DFT results

At the r2SCAN level, InGaZnO4 (R3m) with P on 11.1% of the Zn sites (1.4×10²¹ cm⁻³) (crystal with Ga and Zn in separate layers, periodic array of neutral dopants, at the undoped r2SCAN lattice, site symmetry m, no spin-orbit coupling) (remark: not checked against measurements; the host is distorted throughout the cell; another form is close in energy, and other methods may prefer it; the valence band edge is ill-defined) shows a calculated average energy of the lowest dopant band in the gap above the VB edge of 0.14 eV, a calculated minimum energy of the lowest impurity band in the band gap, measured from the valence band maximum of 0.09 eV, a calculated E_top − E_VBM of the lowest in-gap impurity band of 0.20 eV, a percent occupancy of the lowest impurity band in the forbidden gap of 100 %, a P contribution to the lowest impurity band within the band gap of 0.0 % and a P neighbor projection of the lowest in-gap impurity band of 27 %.
According to PBEsol, Fe3 cluster on freestanding monolayer MoS₂ with one in 16 top S atoms missing (lowest form found, unreacted with the surface) (remark: the same calculation in r2SCAN+rVV10 missed its lab check; each separated part has a vacancy of its own; rests on an intact structure that is metastable against reacting with the surface; a cluster changed between flat and heaped in this method) has a cluster binding energy per atom vs. separated adatoms on the surface (positive = bound) of 0.01 eV and an E_detach (one atom to an isolated adatom) of 0.41 eV.
According to r²SCAN+rVV10 on rescaled PBEsol geometries, the crystal surface cut parallel to the (12 5 5) plane of cubic W in Im-3m (unreconstructed, vicinal to (211)) (remark: not checked against measurements; run without spin, though a magnetic state lies lower) has a surface formation energy of 4.2 J/m².
At the rev-vdW-DF2 level, one Si atom replacing an N atom in the topmost plane of the TiN(100) surface (Si relaxes off the site) shows a height of the silicon atom over the uppermost atoms of the pristine surface of 1.15 Å, an off-center displacement of Si of 1.15 Å, a shortest Si–Ti distance of 2.55 Å, a QTAIM charge of Si of -1.14 e and a maximum host-atom displacement of 0.13 Å.
At the r²SCAN+rVV10 on r²SCAN geometries level, an extra Ca atom in amorphous TiO2 (charge +2, mean over cells) (remark: not checked against measurements; a learned potential made the glass; a lower path may be missing) shows an overall barrier to travel 10 Å from the most stable position of 2.90 eV.
At the rev-vdW-DF2 level, the reaction Ir(cyclo[CCH2CH2CHCHCH2CH2CH])(Cp)* → Ir(Cp)* + cyclo[CCH2CH2CHCHCH2CH2CH]* on Ir(100) (remark: this method missed its lab check; an adsorbate's ring lies on the surface, and has nearly left its metal; the saddle is mainly another motion than the bond's breaking; further bonds break past the saddle) shows an activation energy (E_a) relative to the adsorbed reactant state of 1.07 eV.
At the r²SCAN+rVV10 level, the clean NiAl(110) surface after uptake of 17.3 F atoms/nm² (0.92 nm² cell) (remark: a rebuilt layer, which a real surface needn't reach; from a provisional projection) shows a bond-averaged ICOHP before surface treatment for the retained back bonds to nickel of a raised surface aluminum atom binding 3 added F of -1.53 eV and a mean ICOHP per surviving Al–Ni back bond on the modified surface (lifted surface Al bonded to 3 of the added F atoms) of -1.72 eV.
At the HSE06 level, Cl on O's site next to N on O's site in β-Ga2O3 in C2/m (charge +1, spin 1/2, on the O site with 3 Ga at a mean 1.91 Å and the O site with 3 Ga at a mean 1.87 Å, about C1 symmetry, nucleus: Ga with 4 O at 1.82 to 1.88 Å, 3.4 Å from the atom with the most spin) shows an e²qQ/h for ⁶⁹Ga of 18.2 MHz, an EFG asymmetry parameter η of 0.72, a local spin population from Voronoi analysis of -0.001 electrons and a N_p↑ − N_p↓ in the atom's PAW sphere of -0.001 electrons.